Calculations on the reaction O-H* + InCp → O-In* + CpH (first ligand exchange) on hydroxylated α-Al₂O₃(0001) surface bearing 15.3 bridging OH per nm² (lateral cell size 1.37 nm²) with HSE06-D3(BJ)//r²SCAN+rVV10 (remark: not checked against measurements) yield an adsorption energy before reaction (negative if bound) of -0.68 eV, a reaction energy (from the separated reactants to the separated products) of 0.36 eV, a reaction energy (from the separated reactants to the separated products, at the best site found) of -0.07 eV, a reaction energy (from the separated reactants to the adsorbed products, before desorption) of -0.04 eV and a desorption energy of the gaseous product of 0.40 eV.
Calculations on the encounter complex for gas-phase conversion of MoH₂Cl₂ and SiH₄ into MoH₃Cl and SiH₃Cl by ligand exchange (triplet electronic state) with ωB97X-D3(BJ) yield an entropy at 298 K and 1 bar relative to the separated reactants of -131.9 J/(mol K), a Mo-Si distance (additional bond between the two reactants) of 2.84 Å, a Mo-Si Mayer bond order (additional bond between the two reactants) of 0.37, a total Hirshfeld charge on the first reactant's atoms of -0.07 e and a net spin population on the first reactant's atoms of 1.92.
With HSE06 on r²SCAN geometries, we obtain for an O atom (bonded to 1 In, 1 Ga and 1 Zn; 3.08 Å from the defect) at an O vacancy (charge +2; the missing O was bonded to 2 In and 1 Ga; nearest metals In at 2.2 Å, Ga at 2.8 Å, In at 3.0 Å, Zn at 3.2 Å and Ga at 3.3 Å) in amorphous In-Ga-Zn oxide (In:Ga:Zn = 1:3:2) (remark: such values missed their lab check; a learned potential made the glass) a quadrupole coupling C_Q of ¹⁷O of 3.28 MHz.
Calculations on a Zn atom (neighbours O at 1.87 and 1.88 Å; nearest metal Zn at 2.59 Å; 2.51 Å from the defect) at an O vacancy holding one H (charge 0; as H on metal; the missing O was bonded to 1 Ga and 3 Zn; nearest metals Ga at 2.0 Å, Zn at 2.0 Å, Zn at 2.5 Å, Zn at 2.5 Å and Zn at 2.8 Å) in amorphous Ga-Zn-O with Ga:Zn = 1:2 with DFT (r2SCAN) (remark: not checked against measurements; a learned potential made the glass; the isotropic part lacks core polarization; this form is never the stable one in HSE06) yield an isotropic ⁶⁷Zn hyperfine coupling of 312 MHz, a principal ⁶⁷Zn hyperfine value (smallest in size) of 299 MHz, a principal ⁶⁷Zn hyperfine value (middle in size) of 306 MHz and a principal ⁶⁷Zn hyperfine value (largest in size) of 332 MHz.
Calculations on monoclinic (P21/c) Hf₀.₅Zr₀.₅O₂ with Al on 6.25% of cation sites and Cl on 3.12% of anion sites (σ = 0, single SQS configuration, Hf₁₅Zr₁₅Al₂O₆₂Cl₂) with DFT (PBEsol) (remark: not checked against measurements) yield an energy relative to the polar Pca21 phase of -51.4 meV per formula unit.
Calculations on Pca2₁ HfO₂ with 6.25% Er on cation sites, compensated by vacancies on 1.56% of O sites ((111) film, 0% biaxial strain, Hf₃₀Er₂O₆₃ SQS cell, homogeneous polarization switching with polar and spacer layers interchanged) with r²SCAN+rVV10 (remark: this method missed its lab check; real films switch at far lower fields) yield an intrinsic coercive field from the path's steepest slope (forward) of 14.8 MV/cm and an intrinsic coercive field from the path's steepest slope (backward) of 12.3 MV/cm.
With PBE0-D3(BJ)//ωB97X-D3(BJ), we obtain for the product complex of the gas-phase ligand exchange Mo(CH2CHCH2)4 + Si2H6 → MoH(CH2CHCH2)3 + CH2CHCH2SiH2SiH3 (singlet) (remark: not checked against measurements) an enthalpy at 298 K relative to the separated reactants of -34.8 kJ/mol.
With r²SCAN+rVV10, we obtain for the reaction Si-C + HCl → Si-Cl + H-C of one molecule with one Si-C bond in hydrogen-free a-SiOC containing 9 at.% carbon (Si₄₂C₁₀O₆₄ cell) (arithmetic mean across 3 typical bonds) (remark: barely checked against measurements; the glass is a bond-switching model; probably about 0.2 eV too low, to judge by coupled cluster on molecules) a transition-state energy (relative to the free gas and the empty glass) of 3.24 eV and an activation barrier (from the molecule's lowest state beside the bond) of 2.58 eV.
Calculations on the Mg–Sn complex (Mg_Hf–Sn_Hf) in monoclinic HfO₂ (charge -1, spin 1/2, about C1 symmetry, nucleus: O with 1 Hf at 2.17 Å, 1 Mg at 2.17 Å and 1 Sn at 2.21 Å, with the most spin) with hybrid DFT (HSE06) (remark: this charge is never the stable one) yield an isotropic ¹⁷O hyperfine coupling a of -44.1 MHz, an axial ¹⁷O hyperfine coupling b (A∥ = a + 2b) of -128 MHz, a quadrupole coupling eQVzz/h of ¹⁷O of -14.7 MHz, a field-gradient asymmetry η of 0.07, a net spin on the atom (in its Voronoi cell) of 0.875 electrons and a net s spin on the atom (in its PAW sphere) of 0.012 electrons.
With DFT (r2SCAN), we obtain for Ca2Pt2Cd in Immm a lattice constant a of 4.4431 Å, a lattice constant b of 5.879 Å and a lattice constant c of 8.5267 Å.
Calculations on oxygen vacancy with incorporated fluorine near the interface between amorphous Hf₀.₅Zr₀.₅O₂ and the amorphous SiO₂ beneath it (depth in a-Hf₀.₅Zr₀.₅O₂ = 1.2 Å, relative to interface 1) with DFT (r2SCAN) (remark: one site in one model; not checked against measurements) yield a binding energy (positive if bound) relative to a free F atom (charge +1 before and after) of 7.03 eV and a binding energy (positive if bound) relative to a free F atom (Fermi level at the CBM of amorphous Hf0.5Zr0.5O2) of 5.87 eV.
With detailed balance with unit sticking on r²SCAN+rVV10//rev-vdW-DF2, we obtain for tmeda adsorbed on Co/Si-terminated CoSi2(110) (tmeda: tetramethylethylenediamine) (remark: the same calculation in rev-vdW-DF2 missed its lab check on binding energies) a log10 of the desorption rate constant in s⁻¹ (200 °C) of 2.5, a log10 of the desorption rate constant in s⁻¹ (300 °C) of 5.4 and a log10 of the desorption rate constant in s⁻¹ (400 °C) of 7.4.